Simulation summary

* homogeneous gas-phase protolytic reaction between NbHF4 and H2 producing NbH2F3 and HF: r2SCAN-D4//ωB97X-D3(BJ) (remark: the same calculation in ωB97M-V missed its lab check on transition metals' reaction enthalpies) enthalpy of reaction at 298 K 178.1 kJ/mol
* interstitial B at the RhAl(110)/O-terminated α-quartz SiO2(0001) interface, one solute atom per 1.25 nm², matched at 10:6 surface cells, rotated by 0°, SiO2 strained by 0.9% and -1.1%: RPBE (remark: the same calculation in r2SCAN missed its lab check; an idealized interface, with no sites tried inside the SiO2; the partner has distorted; a lower structure may exist; the fracture surfaces are metastable; the conductor would break within itself first; the bare oxygen-rich face may have a lower form) solute-induced change in the work of separation per solute atom in the Rice-Wang model, solute on the RhAl side after fracture (negative = embrittling) 0.57 eV
* reaction Cu(hfac)(vtms)* → Cu(vtms)* + hfac* on Al-terminated θ-CuAl2(001) precovered with 5.5 C2H5 per nm², 1.83 nm² cell, hfac: hexafluoroacetylacetonate, vtms: vinyltrimethylsilane, SiC5H12: rev-vdW-DF2 (remark: this method missed its lab check on clean surfaces' barriers; the surface itself rearranges; it may split as it lands; the layer rearranges into a higher form than its reference, and a lower one may exist; no saddle was found on the path) energy of the highest point on the proposed path relative to the adsorbed reactant 1.17 eV
* wurtzite AlN, complex of a Hf substitutional on Al and a Hf substitutional on Al, charge 0, spin 1, about Cs symmetry, nucleus: Al with 4 N at 1.88 to 1.89 Å, 3.27 Å from the atom with the most spin, mean of 2 alike: r2SCAN on HSE06 geometries (remark: the ground state is unsure) e²qQ/h of ²⁷Al 1.63 MHz, Voronoi atomic spin population ρ 0.009 electrons
* one B atom on free-standing monolayer 1H-WSe2 with two Se vacancies, one in each face and as close as they can be: rev-vdW-DF2 on r2SCAN+rVV10 geometries (remark: r2SCAN+rVV10 missed the one such barrier measured; bonds of the sheet break open; partly strain, at r2SCAN+rVV10's lattice constant) relative energy ΔE at the permeation TS (vs. free atom) -5.00 eV, penetration TS energy referenced to an adatom on the defect-free sheet -2.90 eV
* the aqueous cleavage of the Si-N bond of SiF3-N(CH3)SiH3 (a cluster model of SiCN) by HF2⁻, 3 further explicit waters, etchant at 1 mol/L, associative path: LC-ωPBE-D3(BJ)/SMD//B3LYP-D4 (remark: this method missed its lab check) G_rel of the reactant complex (RC) at 25 °C, with the infinitely separated reactants set to zero 30.2 kJ/mol, first transition-state free energy referenced to the reactants at infinite separation (silicon–fluorine bond formation, 25 °C) 37.8 kJ/mol, G(first intermediate, adduct) − G(separated reactants) at 25 °C -7.0 kJ/mol, free energy of the hydrogen-transfer transition state TS2 with respect to the isolated reactants at 25 °C 1.2 kJ/mol, G_rel of intermediate 2 (adduct, 25 °C, reference: reactants at infinite separation) -23.7 kJ/mol, G(TS3, Si-O forming) − G(separated reactants) at 25 °C -10.8 kJ/mol
* α-GaN, complex of a Sc substitutional on Ga and a Zn substitutional on Ga, charge 0, spin 1/2, about Cs symmetry, nucleus: N with 3 Ga at 1.95 Å and 1 Zn at 2.22 Å, with the most spin: HSE06 principal component of A(¹⁴N) with the smallest absolute value -5.12 MHz, intermediate-magnitude principal value of the ¹⁴N hyperfine tensor -5.13 MHz, principal ¹⁴N hyperfine coupling constant of largest magnitude 77.7 MHz, core-polarization contribution to the ¹⁴N isotropic hyperfine coupling constant -28.2 MHz
* unterminated wurtzite-phase ZnO(10-10), recoil ejection of Zn from the surface, kick along the outward normal to the Zn atom, which has 3 Zn-O bonds to the surface and lies 0.34 Å below the highest atom, 1.34 nm² cell at 0 K, one trajectory after a recoil of 9.847 eV: r2SCAN molecular dynamics backward pull on the Zn atom 110.18 fs into the trajectory 0.88 eV/Å, backward pull on the Zn atom 146.18 fs into the trajectory 0.54 eV/Å
* cyclo[C(CH2CH3)(SiCl)CHCHCHCH]* → cyclo[C(CH2CH3)(Si)CHCHCHCH]* + Cl* on Co/Si-terminated CoSi2(110): RPBE//rev-vdW-DF2 Ea from the adsorbed reactant 0.40 eV
* layered h-Al0.67Sc0.33N (constrained flat) doped with 4.17 cat.% Zn and with O on 4.17% of the anion sites, stress-free, one quasi-random Al30Sc16Zn2N46O2 cell: HSE06 on r2SCAN+rVV10 geometries (remark: this method missed its lab check) computed E_gap (counting any defect levels) 2.75 eV
* MoOCl4(ads) → MoCl4(ads) + O(ads) on MoSi2(112) (tetragonal, Si termination, H precoverage 7.3 nm⁻²), 1.24 nm² cell: harmonic transition-state theory on optB88-vdW//rev-vdW-DF2 (remark: the same calculation in rev-vdW-DF2 missed its lab check on clean surfaces' barriers; the barrier may be too high, as the path starts above the reactants' lowest state; the surface itself rearranges; the layer rearranges into a higher form than its reference, and a lower one may exist; any barrier to entering the layer is left out; may be too fast, as any rise to the separated fragments isn't counted) log10 of the reactive sticking probability at 300 °C, assuming no blocking by the layer 0.0
* a-In-Zn-O (cation ratio In:Zn = 1:2), O atom (bonded to 3 In and 1 Zn at 1.89 to 2.36 Å), defect-free, quenched sample 5: r²SCAN (remark: such values missed their lab check; a learned potential made the glass) C_Q (e²qQ/h) of ¹⁷O 1.29 MHz, ηQ 0.63
* C [Fd-3m], Mg on C's site next to interstitial C, charge -1, spin 1/2, about Cs symmetry, nucleus: C with 4 C at 1.46 to 1.59 Å, 2.22 Å from the atom with the most spin, mean of 2 alike: HSE06 carbon-13 contact hyperfine coupling 63.7 MHz, anisotropic ¹³C HFC A_aniso (A∥ = A_iso + 2A_aniso) 5.70 MHz, Voronoi atomic spin population ρ 0.042 electrons, l = 0 projected spin population in the atom's PAW sphere 0.009 electrons, Np↑ − Np↓ in the atom's PAW sphere 0.026 electrons
* (100)-oriented Si0.5Ge0.5 with every surface dimer passivated as Si–OH and Ge–H, on alternate sides of the dimer row, etch step (*Ge)2(*GeH)Si(OH) + HF(g) + H2O(g) → (*Ge)(*GeH)SiF(OH) + *GeH + H2O(g) (HF breaking the Si-Ge back bond, with H2O as the proton's relay), at the Si that starts bonded to O at 1.66, Ge at 2.39, Ge at 2.39 and Ge at 2.46 Å, whose 2.39 Å bond breaks, 1.22 nm² cell: r2SCAN+rVV10 (remark: not checked against measurements; a better way to the gas may need less; one random arrangement of the alloy) desorption energy E_des of the volatile product 0.60 eV
* planar-constrained hexagonal h-GaN with 25% of the cations replaced by Be and 25% by Sn, stress-free, one quasi-random Ga24Be12Sn12N48 cell: r2SCAN+rVV10 volume per cation 22.64 Å^3, unit-cell c/a ratio 1.497
* diffusion of the Si vacancy along the coincidence interface of tetragonal MoSi2(110) with Ta-terminated WC-type TaN(0001), matched at 4:9 surface cells, rotated by 0.1°, TaN strained by 2.8% and 2.5%: RPBE (remark: the same calculation in r2SCAN missed its lab check; an idealized interface) E_segr vs the same defect in bulk MoSi2 (<0 = bound) -1.30 eV